{"formula": "nitrogen-substituted Hf0.5Zr0.5O2 in the antipolar orthorhombic Pbca structure (3.12% of anion sites substituted, compensating vacancies on 1.56% of oxygen sites)", "case": "epitaxially strained to the (001) plane of the polar phase at -2% biaxial strain, in its own lowest-energy orientation, single Hf16Zr16O61N2 SQS", "xc": "HSE06 on r2SCAN+rVV10 geometries", "remark": "not checked against measurements", "HOMO energy relative to the polar Pca2_1 film, anion-aligned [eV]": 0.09, "conduction-band offset relative to the polar Pca21 film (anion-aligned) [eV]": -0.01}
{"formula": "polar orthorhombic (Pca21) HfO2 with La on 6.25% of the cation sites and compensating vacancies on 1.56% of the O sites", "case": "epitaxially strained to the (111) plane of the polar phase at -3% biaxial strain, in its own lowest-energy orientation, single Hf30La2O63 SQS", "xc": "HSE06 on r2SCAN+rVV10 geometries", "remark": "not checked against measurements", "HOMO energy relative to the polar Pca2_1 film, anion-aligned [eV]": -0.01, "conduction-band offset relative to the polar Pca21 film (anion-aligned) [eV]": 0.01}
{"formula": "ZrO2 + 6.25 at.% Nd (cation basis), orthorhombic Pbca, antipolar, with 1.56% of O sites empty to balance the dopant charge", "case": "epitaxially strained to the (001) plane of the polar phase at -2% biaxial strain, in its own lowest-energy orientation, single Zr30Nd2O63 SQS", "xc": "HSE06 on r2SCAN+rVV10 geometries", "remark": "not checked against measurements; 4f levels left out", "HOMO energy relative to the polar Pca2_1 film, anion-aligned [eV]": -0.12, "conduction-band offset relative to the polar Pca21 film (anion-aligned) [eV]": -0.02}
{"formula": "tetragonal (P42/nmc) ZrO2 with Zn on 3.12% of the cation sites and compensating vacancies on 1.56% of the O sites", "case": "clamped to the polar phase's (111) plane at 0% biaxial strain, in its own lowest orientation, one quasi-random Zr31ZnO63 cell", "xc": "HSE06 on r2SCAN+rVV10 geometries", "remark": "not checked against measurements", "HOMO energy relative to the polar Pca2_1 film, anion-aligned [eV]": -0.20, "conduction-band offset relative to the polar Pca21 film (anion-aligned) [eV]": 0.33}
{"formula": "Hf0.5Zr0.5O2 with the monoclinic P21/c structure, Al acceptors on 6.25% of the cation sublattice, O-site vacancies (1.56%) providing charge compensation", "case": "epitaxially strained to the (001) plane of the polar phase at +1% biaxial strain, in its own lowest-energy orientation, single Hf15Zr15Al2O63 SQS", "xc": "HSE06 on r2SCAN+rVV10 geometries", "remark": "not checked against measurements", "HOMO energy relative to the polar Pca2_1 film, anion-aligned [eV]": 0.13, "conduction-band offset relative to the polar Pca21 film (anion-aligned) [eV]": 0.44}
{"formula": "polar orthorhombic (Pca21) ZrO2 with Er on 6.25% of the cation sites and compensating vacancies on 1.56% of the O sites", "case": "epitaxially strained to the (001) plane of the polar phase at +2% biaxial strain, in its own lowest-energy orientation, single Zr30Er2O63 SQS", "xc": "HSE06 on r2SCAN+rVV10 geometries", "remark": "not checked against measurements; 4f levels left out", "HOMO energy relative to the polar Pca2_1 film, anion-aligned [eV]": -0.02, "conduction-band offset relative to the polar Pca21 film (anion-aligned) [eV]": 0.04}
{"formula": "tetragonal P42/nmc Hf0.5Zr0.5O2 with Ce substituting 12.5% of the cations", "case": "epitaxially strained to the (111) plane of the polar phase at 0% biaxial strain, in its own lowest-energy orientation, single Hf14Zr14Ce4O64 SQS", "xc": "HSE06 on r2SCAN+rVV10 geometries", "remark": "not checked against measurements; the tetragonal cell is distorted, and is tetragonal only on average", "HOMO energy relative to the polar Pca2_1 film, anion-aligned [eV]": -0.13, "conduction-band offset relative to the polar Pca21 film (anion-aligned) [eV]": -0.03}
{"formula": "polar orthorhombic (Pca21) Hf0.5Zr0.5O2 with Sr on 3.12% of the cation sites and compensating vacancies on 1.56% of the O sites", "case": "clamped to the polar phase's (001) plane at -2% biaxial strain, in its own lowest orientation, one quasi-random Zr16Hf15SrO63 cell", "xc": "HSE06 on r2SCAN+rVV10 geometries", "remark": "not checked against measurements", "HOMO energy relative to the polar Pca2_1 film, anion-aligned [eV]": -0.04, "conduction-band offset relative to the polar Pca21 film (anion-aligned) [eV]": -0.08}
{"formula": "polar orthorhombic (Pca21) ZrO2 with Ba on 6.25% of the cation sites and compensating vacancies on 3.12% of the O sites", "case": "epitaxially strained to the (001) plane of the polar phase at 0% biaxial strain, in its own lowest-energy orientation, single Zr30Ba2O62 SQS", "xc": "HSE06 on r2SCAN+rVV10 geometries", "remark": "not checked against measurements", "HOMO energy relative to the polar Pca2_1 film, anion-aligned [eV]": 0.00, "conduction-band offset relative to the polar Pca21 film (anion-aligned) [eV]": 0.00}
{"formula": "tetragonal (P42/nmc) ZrO2 with uncompensated vacancies on 1.56% of the O sites", "case": "clamped to the polar phase's (111) plane at -2% biaxial strain, in its own lowest orientation, Zr32O63 cell", "xc": "HSE06 on r2SCAN+rVV10 geometries", "remark": "not checked against measurements", "HOMO energy relative to the polar Pca2_1 film, anion-aligned [eV]": 0.39, "conduction-band offset relative to the polar Pca21 film (anion-aligned) [eV]": 0.18}
{"formula": "ZrO2 + 12.5 at.% Ga (cation basis), orthorhombic Pbca, antipolar, with 3.12% of O sites empty to balance the dopant charge", "case": "epitaxially strained to the (111) plane of the polar phase at +2% biaxial strain, in its own lowest-energy orientation, single Zr28Ga4O62 SQS", "xc": "HSE06 on r2SCAN+rVV10 geometries", "remark": "not checked against measurements; the polar phase is strongly distorted", "HOMO energy relative to the polar Pca2_1 film, anion-aligned [eV]": 0.04, "conduction-band offset relative to the polar Pca21 film (anion-aligned) [eV]": 0.13}
{"formula": "antipolar o-ZrO2 (Pbca)", "case": "in-plane lattice fixed to the polar phase's (101) plane at -3% biaxial strain, most stable orientation of this phase", "xc": "HSE06 on r2SCAN+rVV10 geometries", "remark": "not checked against measurements", "HOMO energy relative to the polar Pca2_1 film, anion-aligned [eV]": -0.06, "conduction-band offset relative to the polar Pca21 film (anion-aligned) [eV]": -0.08}